Computed values

mBJ gives cubic perovskite sodium metaniobate (remark: doubtful) an electron band mass of 0.52 m0.

DFT (PBE) predicts that BaSrTi2O6 [P4/mmm] (+2.4% biaxial strain in the (100) plane) has an electron band mass of 0.62 m0.

mBJ gives Cu2ScAlO4 [P2/m] (remark: doubtful) an electron band mass of 0.77 m0.

DFT (PBEsol) predicts that Sb2WO6 [Aea2] (+1.5% biaxial strain in the (010) plane) (remark: doubtful) has an electron band mass of 1.74 m0.